Simulation summary

According to ωB97X-D3(BJ), gaseous InMe(OH2)⁻ (doublet, in loosely held pieces, anion of: aqua(methyl)indium) has an internuclear separation R(In–C) of 2.270 Å and an internuclear separation R(In–O) of 3.588 Å.

At the ωB97X-D3(BJ) level, gaseous InMe2(NMe2) (name: (dimethylamido)dimethylindium) shows a distance from the indium centre to a ligand carbon atom of 2.139 Å, an internuclear separation R(In–N) of 2.025 Å, a ∠C–In–C of 133 degrees and a bond angle ∠(C–In–N) of 113 degrees.

At the PBE0-D3(BJ) level, gaseous In(CH2Ph)Cl2 shows a r(In-C) between the central atom and the ligand of 2.156 Å, a r(In-Cl) between the central atom and the ligand of 2.327 Å, an IAO net atomic charge on the central indium atom of 0.98 e and a q_Bader(In), central atom of 1.45 e.

According to PBE0-D3(BJ), gaseous In(iBu)3 has a r(In-C) between the central atom and the ligand of 2.190 Å, an IAO net atomic charge on the central indium atom of 0.87 e and a q_Bader(In), central atom of 1.20 e.

According to ωB97X-D3(BJ), gaseous InMe2(NHtBu) (name: (tert-butylamido)dimethylindium) has a distance from the indium centre to a ligand carbon atom of 2.145 Å, an internuclear separation R(In–N) of 2.022 Å, a ∠C–In–C of 128 degrees, a smallest angle subtended at indium by its carbon and nitrogen neighbours of 110 degrees and a max. bond angle C-In-N of 122 degrees.

According to ωB97X-D3(BJ), gaseous InMe(OSiMe3) (name: methyl(trimethylsiloxo)indium) has a distance from the indium centre to a ligand carbon atom of 2.188 Å, an internuclear separation R(In–O) of 2.005 Å and a bond angle ∠(C–In–O) of 111 degrees.

According to PBE0-D3(BJ), gaseous InMe2(SH) has a r(In-C) between the central atom and the ligand of 2.147 Å, a r(In-S) between the central atom and the ligand of 2.414 Å, an IAO net atomic charge on the central indium atom of 0.91 e and a q_Bader(In), central atom of 1.24 e.

At the ωB97X-D3(BJ) level, gaseous InMe2(NSi2H6) (name: (disilylamido)dimethylindium) shows a distance from the indium centre to a ligand carbon atom of 2.129 Å, an internuclear separation R(In–N) of 2.071 Å, a ∠C–In–C of 137 degrees and a bond angle ∠(C–In–N) of 112 degrees.

According to ωB97X-D3(BJ), gaseous InMe3(NH3) (name: amminetrimethylindium) has a distance from the indium centre to a ligand carbon atom of 2.167 Å, an internuclear separation R(In–N) of 2.421 Å, a ∠C–In–C of 119 degrees and a bond angle ∠(C–In–N) of 96 degrees.

According to PBE0-D3(BJ), gaseous InMe2(OAc) has a r(In-C) between the central atom and the ligand of 2.135 Å, a r(In-O) between the central atom and the ligand of 2.242 Å, an IAO net atomic charge on the central indium atom of 1.13 e and a q_Bader(In), central atom of 1.43 e.

At the ωB97X-D3(BJ) level, gaseous InMe2(NC4H8) (name: dimethyl(pyrrolidino)indium) shows a distance from the indium centre to a ligand carbon atom of 2.138 Å, an internuclear separation R(In–N) of 2.019 Å, a ∠C–In–C of 133 degrees and a bond angle ∠(C–In–N) of 113 degrees.